Computed values

a free-standing (010) film of 6 cation layers cut from polar orthorhombic (Pca21) ZrO2, polar axis c, 2×1 cell, bare, doped with 1 Al for Zr and 1 interstitial H per 54 Å² cell, dopants in the second cation layer
functional: LDA on r2SCAN+rVV10 geometries
remark: the same calculation in r2SCAN+rVV10 missed its lab check
segregation energy E<sub>seg</sub> relative to the slab centre (negative = favourable): -0.668 eV per Al